Calculated properties

[r²SCAN] cubic vanadium nitride in Fm-3m, under [111] uniaxial tensile stress (remark: in r2SCAN the structure is unstable, or nearly so, even before it's strained): V-N bond length (most elongated bond of this type) under a tensile strain of 57.5% = 2.397 Å
[PBEsol on HSE06 geometries] Hf0.5Zr0.5O2/SiO2/Si(001), O vacancy (charge 0; 1.7 Å into the amorphous SiO2 from the SiO2/Hf0.5Zr0.5O2 interface nearest the channel's lower face; nearest its centre are Si at 1.4 Å, Si at 1.5 Å and O at 2.4 Å) in a stack (remark: atoms' shifts narrowly missed their lab check; one small model of the interface): initial-state O 1s core-level shift (CLS) in binding energy due to the defect for a single atom at 2.8 Å from its centre (2nd highest in value of 3 inequivalent sites there) = 0.04 eV, change in O 1s binding energy on introducing the defect (initial-state model, single-atom value, highest among 3 kinds of site 2.8 Å from the defect centre) = 0.11 eV, initial-state contribution to the defect-induced Si 2p binding-energy shift of an atom 2.9 Å from the defect's center = -0.05 eV, initial-state contribution to the defect-induced O 1s binding-energy shift of an atom 3.1 Å from the defect's center = 0.05 eV, initial-state contribution to the defect-induced O 1s binding-energy shift of an atom 3.2 Å from the defect's center = 0.04 eV, initial-state contribution to the defect-induced Zr 3d binding-energy shift of an atom 3.5 Å from the defect's center = -0.01 eV
[r²SCAN on HSE06 geometries] theta-aluminum oxide in C2/m, hafnium–magnesium complex (Hf_Al–Mg_Al), charge -1, spin 1/2, on the Al site with 6 O at a mean 1.93 Å and the Al site with 6 O at a mean 1.93 Å, about C1 symmetry, nucleus: Al with 4 O at 1.75 to 1.80 Å, 3.01 Å from the atom with the most spin (remark: the isotropic part lacks core polarization): isotropic ²⁷Al HFCC = 18.3 MHz, ²⁷Al dipolar hyperfine coupling b (A∥ = a_iso + 2b) = 5.98 MHz
[HSE06 on r²SCAN geometries] amorphous In-Ga oxide (In:Ga = 3:1), O atom (bonded to 2 In and 1 Ga; 3.32 Å from the defect) at an O vacancy with one H 3.6 Å away (charge -1; as H on metal; the missing O was bonded to 3 In and 1 Ga; the metals nearest to the vacant site are Ga at 1.3 Å, In at 1.7 Å, In at 2.6 Å, In at 2.6 Å and In at 3.7 Å) (remark: such values missed their lab check; a learned potential made the glass; metals trap two of the electrons, and in HSE06 such forms are almost never as stable as charge +1): ¹⁷O C_Q = 4.76 MHz
[rev-vdW-DF2//r²SCAN+rVV10] H-terminated Si0.5Ge0.5(100)-(2×1) with one H per dimer atom, etch step (*GeH)(*Si)2SiH + Cl2(g) → (*GeH)(*Si)SiHCl + *SiCl (Cl2 breaking the Si-Si back bond), reacting Si initially bonded to H (1.49 Å), Si (2.35 Å), Si (2.36 Å) and Ge (2.46 Å), breaking the 2.36 Å bond, cell area 1.22 nm² (remark: not checked against measurements; one random arrangement of the alloy): pre-reaction adsorption energy (negative = favorable) = -0.36 eV, reaction energy ΔEr (product relative to isolated reactants) = -2.14 eV
[r²SCAN on r²SCAN+rVV10 geometries] beta-Ga2O3 (010) (clean surface), F atom (bonded to 2 Ga of the surface) of reacted HF (split into F (on Ga) and H (on O)), θ = 0.73 nm⁻² (remark: the surface is metastable, as it has a lower form; other products may be lower): F Bader charge (ground state) = -0.73 e, q_Bader(F) with the core hole (hole charge included) = -0.01 e, increase in the adsorbate's Bader electron population with the core hole (an overestimate of the charge transfer) = 0.27
[ωB97M-V/SMD//B3LYP-D4] third transition state in the aqueous cleavage of the Sn-O bond of Sn(OH)3-OZn(OH)(H2O)2 (a cluster model of an oxide of In, Ga, Zn or Sn, such as IGZO or ITO) by oxalic acid, 3 further explicit waters, etchant at 1 mol/L, a path on which the metal first binds the new group; at this point: Sn-O forms, Sn-O breaks and H transfer: Wiberg bond order (WBO) of the tin–oxygen bond to the leaving group = 0.13, partial charge on the central Sn from IAO population analysis = 1.94 e, q_IAO(leaving O) = -1.00 e, Wiberg bond index of the forming Sn–O bond = 0.32
[r²SCAN] amorphous indium gallium zinc oxide with an atomic ratio of In:Ga:Zn = 3:2:1, O atom (bonded to 2 Ga and 1 Zn; 3.41 Å from the defect) at an O vacancy (charge +2; the missing O was bonded to 1 In, 1 Ga and 2 Zn; nearest metals Ga at 2.3 Å, Zn at 2.3 Å, Zn at 2.5 Å, In at 2.6 Å and Zn at 3.1 Å) (remark: such values missed their lab check; a learned potential made the glass): ¹⁷O C_Q = 5.40 MHz, η (EFG) = 0.41
[PBEsol on rescaled r²SCAN geometries] NiSi in Pnma, free-standing 1.11 nm thick (001) film, 16 atomic layers, both faces Si-terminated and cut 0.59 Å above the next Ni layer, with 5.9 F atoms/nm² adsorbed in an ordered layer on the top face, 300 K, current along [100] (remark: not checked against measurements): ballistic conductance per unit width at E − EF = -0.2 eV = 5.51 G₀/nm, ballistic conductance per unit width at E − EF = -0.1 eV = 6.12 G₀/nm, ballistic conductance per unit width at E − EF = +0.1 eV = 6.79 G₀/nm, ballistic conductance per unit width at E − EF = +0.2 eV = 6.55 G₀/nm
[HSE06 on r²SCAN+rVV10 geometries] wurtzite ZnO alloyed with Na and B at 16.7% and 16.7% of the cation sites, respectively, fully relaxed, one Zn32Na8B8O48 SQS, lowest unconstrained polarization switching pathway found for 48 f.u. (remark: not checked against measurements): switching barrier Eb = 54.8 meV per formula unit
[r²SCAN+rVV10] one Hf atom on free-standing monolayer GaSe with one Se vacancy in the upper face, at its deepest site (remark: a lower state that displaces an atom of the sheet isn't counted): height above the mid-plane of the sheet = 0.38 Å, Bader charge on the Hf atom = 1.40 e, Hf magnetic moment (Hirshfeld) = 0.00 μ_B, total magnetisation = 0.0 μ_B, shortest hafnium–gallium distance = 2.50 Å, shortest hafnium–selenium distance = 2.94 Å
[PBEsol ΔSCF on HSE06 geometries] amorphous ZrO2 on amorphous SiO2, Zr atom (bonded to 6 O at 1.94 to 2.55 Å; 2.8 Å from the defect's centre; 1.8 Å into the amorphous ZrO2 from the interface) at interstitial H (charge +1; 0.9 Å into the amorphous ZrO2 from the interface) in a stack (remark: atoms' shifts narrowly missed their lab check; one small model of the interface; includes a wider rearrangement of the stack): Zr 3d XPS peak shift toward higher binding energy from the average position inside the amorphous ZrO2 before the defect is introduced = 0.21 eV, initial-state part of ΔEB(Zr 3d) w.r.t. the mean EB of interior sites in amorphous ZrO2 with the defect absent = 0.07 eV, final-state contribution to the Zr 3d core-level shift relative to the mean line inside defect-free amorphous ZrO2 = 0.14 eV
[r²SCAN on HSE06 geometries] germanium-I, vanadium on a lattice site, at the measured lattice, charge -1, spin 1, about Td symmetry, nucleus: V with 4 Ge at 2.46 to 2.47 Å, part of the defect and with the most spin (remark: transition-metal guests' couplings missed their lab check; the orbital term is left out, and may be large): A_iso(⁵¹V) = 46.7 MHz, ⁵¹V anisotropic hyperfine coupling constant b (A∥ = A_iso + 2b) = 0.00 MHz
[r²SCAN] amorphous In-Ga-Zn oxide (In:Ga:Zn = 10:1:1), In atom (bonded to 6 O; 2.95 Å from the defect) at interstitial H (charge +1; as a hydroxyl; nearest metals In at 2.8 Å, In at 2.9 Å, In at 2.9 Å, In at 3.0 Å and In at 3.0 Å) (remark: not checked against measurements; a learned potential made the glass; includes a lasting rearrangement of the glass; without the cell's charged background, about 0.2 eV higher per unit of positive charge; with the core hole its sign may differ): ΔEB(In 1s, initial state) with respect to the pristine-film In average = -0.03 eV, In 1s binding energy shift in the initial-state approximation, relative to the same atom without the defect = 0.12 eV
[transition-state theory on CCSD(T)//PBE0-D3(BJ)] the gas-phase reaction Y(NMe2)3 → YH(NMe2)2 + MeN=CH2 (remark: not checked against measurements; the saddle lies below the separated products): lg(k∞/s⁻¹) at T = 200 °C = -1.5, lg(k∞/s⁻¹) at T = 300 °C = 2.1
[r²SCAN molecular dynamics] Br/Si(100)-(2×1) (two Br per dimer, one on each atom), one impact of a neutral 25 eV Kr atom, normal incidence, aim point 0.1 Å from the highest-lying Si, line–atom distances 0.77 Å (Br, 2.1 Å above top) and 0.10 Å (Si, at top), 0 K slab, depth = distance below the highest host atom, negative when above (remark: one trajectory, not a mean): total kinetic energy of the slab atoms after 59.9 fs = 17.57 eV, total kinetic energy of the slab atoms after 90.3 fs = 17.39 eV, total kinetic energy of the slab atoms after 215 fs = 6.64 eV, total kinetic energy of the slab atoms after 340.5 fs = 8.13 eV, total kinetic energy of the slab atoms after 424.5 fs = 6.77 eV, total kinetic energy of the slab atoms after 550.5 fs = 5.99 eV
[r²SCAN] non-crystalline In-Zn oxide of metal composition In:Zn = 1:5, Zn atom (bonded to 4 O; 3.58 Å from the defect) at an O vacancy holding one H (charge -1; as H on metal; the missing O was bonded to 2 In and 1 Zn; nearest metals In at 1.7 Å, Zn at 1.8 Å, In at 2.6 Å, Zn at 2.8 Å and In at 3.0 Å) (remark: such values missed their lab check; a learned potential made the glass; it may ionize in a larger cell; metals trap two of the electrons, and in HSE06 such forms are almost never as stable as charge +1): QCC C_Q for Zn-67 = 8.9 MHz, η (EFG) = 0.59
[r²SCAN] amorphous indium gallium zinc oxide with an atomic ratio of In:Ga:Zn = 1:4:1, In atom (bonded to 6 O; 3.64 Å from the defect) at an O vacancy (charge +2; the missing O was bonded to 2 Ga and 1 Zn; nearest metals Zn at 2.0 Å, Ga at 2.4 Å, Ga at 3.0 Å, Zn at 3.5 Å and In at 3.6 Å) (remark: such values missed their lab check, which had only other elements; a learned potential made the glass): ¹¹⁵In quadrupole coupling C_Q (eQV_zz/h) = -126 MHz, η (EFG) = 0.87
[DD-r²SCAN] cubic gallium arsenide, interstitial tantalum atom (Ta_i), total magnetization (μB): 2 for q = +1, 1 for q = 0: (0/1+) CTL above the VBM = 1.27 eV, donor ionization energy (0/1+) = 0.08 eV
[DD-PBE0 on HSE06 geometries] α-quartz SiO2 in P3221, Hg on Si's site, charge -1, spin 1/2, about C2 symmetry, nucleus: Si with 4 O at 1.58 to 1.64 Å, 3.38 Å from the atom with the most spin, mean of 2 alike: N↑ − N↓ in the atom's Voronoi cell = 0.001 electrons
[r²SCAN with semicore states] amorphous Ga-Zn oxide (Ga:Zn = 2:1), Zn atom (bonded to 4 O at 1.95 to 2.03 Å), defect-free, quenched sample 7 (remark: such values missed their lab check; a learned potential made the glass): QCC C_Q for Zn-67 = 38.0 MHz
[r²SCAN] hexagonal gallium nitride, boron–nitrogen complex (B_Ga–N_i), charge +3, Cs symmetry, local vibrational mode: the 8th highest of 13, mostly of atoms other than the defect's N and B, in a phonon gap (remark: its lab check passed, but had no case like this): harm. freq. = 512 cm^-1, mode wavenumber in the harmonic approximation (defect B as B-10 rather than B-11) = 514 cm^-1, harmonic wavenumber after ¹⁴N → ¹⁵N isotope substitution at an N site 1.46 Å from the defect B atom = 503 cm^-1
[HISS + transition-state theory with r²SCAN prefactors] interstitial H in amorphous In-Si oxide (In:Si = 5:1), mean over samples (remark: a learned potential made the glass; the activation energy is too high, to judge by measurements on In-Ga-Zn oxides): base-10 logarithm of the defect diffusivity in cm²/s at 100 °C in the +1 charge state = -20.3, base-10 logarithm of the defect diffusivity in cm²/s at 200 °C in the +1 charge state = -16.3, base-10 logarithm of the defect diffusivity in cm²/s at 300 °C in the +1 charge state = -13.7, base-10 logarithm of the defect diffusivity in cm²/s at 400 °C in the +1 charge state = -11.8
[r²SCAN+rVV10] adsorbate-free Co(0001), surface Co atom (bonded to H and 9 Co, and to C of the adsorbate; level with the adsorbate-free surface's top heavy atom) beside the adsorbed product of the step NMe2* → MeN=CH2* + H* (earlier: NMe2 is adsorbed alone), θ = 1.19 nm⁻² (remark: the product may have lower forms): Co-H bond distance = 1.77 Å, d_min(Co–Co) = 2.39 Å, upper end of the Co–Co bond-length range = 2.63 Å, substrate–adsorbate bond distance d(Co–C) = 2.12 Å
[GGA-PBEsol] cubic boron arsenide in F-43m, isotropic in-plane tensile strain, (100) orientation, out-of-plane lattice spacing optimized: mean in-plane true stress σ∥ (biaxial ε = 12%) = 23.5 GPa, mean in-plane true stress σ∥ (biaxial ε = 14%) = 25.3 GPa, mean in-plane true stress σ∥ (biaxial ε = 16%) = 26.7 GPa, mean in-plane true stress σ∥ (biaxial ε = 18%) = 27.7 GPa, mean in-plane true stress σ∥ (biaxial ε = 20%) = 28.3 GPa, mean in-plane true stress σ∥ (biaxial ε = 22%) = 28.5 GPa
[r²SCAN] non-crystalline Ga-Zn oxide of metal composition Ga:Zn = 1:5, Zn atom (bonded to 4 O and 1 H; to 4 O without the defect; 1.74 Å from the defect) at interstitial H (charge -1; as H on metal; nearest metals Zn at 1.7 Å, Zn at 1.7 Å, Zn at 2.2 Å, Zn at 2.8 Å and Zn at 3.4 Å) (remark: not checked against measurements; a learned potential made the glass; usually not the lowest form at this charge; without the cell's charged background, about 0.2 eV higher per unit of positive charge; with the core hole its sign may differ): ΔEB(Zn 1s, initial state) with respect to the pristine-film Zn average = -0.40 eV, Zn 1s binding energy shift in the initial-state approximation, relative to the same atom without the defect = -0.07 eV
[r²SCAN with half a core hole] a-InGaZnO4 (cooling rate 3 K/ps), O atom (neighbours Zn at 2.03 Å (which has 4 O), In at 2.16 Å (5 O), In at 2.17 Å (6 O), In at 2.31 Å (5 O)), pristine, quenched model 7, 1 eV broadening, energies calibrated against the measured ZnO peak (remark: such values missed their lab check; a learned potential made the glass): photon energy at which the O K-edge absorption cross section first reaches 0.25 Mb = 531.71 eV, center of mass of the O K-edge XAS spectrum between 528 and 548 eV = 538.27 eV, energy position E_max of the only O K-edge XAS maximum = 534.5 eV
[rev-vdW-DF2] Rh(CH2CHCH2)(CO)2 adsorbed on Rh(211) precovered with 7.5 O per nm², 1.07 nm² cell (remark: the layer rearranges into a higher form than its reference, and a lower one may exist): net Bader charge of the adsorbate = -0.06 e, Δφ on adsorption = -0.23 eV, largest harmonic frequency of the adsorbed species = 3136 cm^-1
[TASK] a Ga vacancy near the interface of Si3N4 on the polar faces of Al0.25Ga0.75N, 3.9 Å into the Al0.25Ga0.75N from interface 2, the N face, (000-1), of Al0.25Ga0.75N against Si3N4, at a site bonded to 4 N (remark: one site in one model; one charge is only metastable; the defect moves or rebonds away from this site; the same calculation in HSE06 missed its lab check): ε(+4/+3) − E_VBM, Al0.25Ga0.75N = -0.04 eV, ε(+2/+1) − E_VBM, Al0.25Ga0.75N = -0.23 eV
[rev-vdW-DF2 + harmonic transition-state theory] outward diffusion of S at the stepped Ir(211) surface, 1.4 S atoms/nm², from its most stable site up to 2.15 Å deep to that on the surface (remark: not checked against measurements; a host atom moved far off its site; the saddle leads to a state with a displaced host atom): decimal logarithm of the rate constant k in reciprocal seconds at 200 °C = 12.0, decimal logarithm of the rate constant k in reciprocal seconds at 300 °C = 12.2, decimal logarithm of the rate constant k in reciprocal seconds at 400 °C = 12.4
[r²SCAN] W substituting for Sc at the coincidence interface of Al3Sc(111) with O-terminated α-quartz SiO2(0001), substituting on the most open Sc site, one solute atom per 0.87 nm², matched at 3:4 surface cells, rotated by 30°, SiO2 strained by 1.7% and 1.7% (remark: not checked against measurements; an idealized interface, with no sites tried inside the SiO2; the partner has distorted; a lower structure may exist): bulk-to-segregation-site energy difference for the solute, substitutional in bulk Al3Sc as reference (negative = exothermic segregation) = -0.61 eV
[HSE06 on r²SCAN geometries] non-crystalline Ga-Zn oxide of metal composition Ga:Zn = 1:1, O atom (neighbours Ga at 1.85 Å (which has 4 O), Zn at 1.94 Å (4 O), Zn at 1.98 Å (4 O), Zn at 2.27 Å (3 O); 4.71 Å from the defect) at an O vacancy holding one H (charge 0; as H on metal; the missing O was bonded to 1 Ga and 3 Zn; nearest metals Zn at 1.9 Å, Zn at 2.1 Å, Ga at 2.1 Å, Zn at 3.0 Å and Ga at 3.3 Å) (remark: not checked against measurements; a learned potential made the glass; the structure isn't a minimum in HSE06; it may ionize in a larger cell; this form is never the stable one in HSE06): isotropic ¹⁷O hyperfine constant a_iso = -126 MHz, principal ¹⁷O HFCC (smallest in magnitude) = -118 MHz, principal value of A(¹⁷O) with the second-largest magnitude = -118 MHz, largest-magnitude principal value of the ¹⁷O hyperfine tensor = -141 MHz